Computed values

With hybrid DFT (HSE06), we obtain for PtMo₂O₈ [Pnnm] a volume of 16.5 Å³ per atom.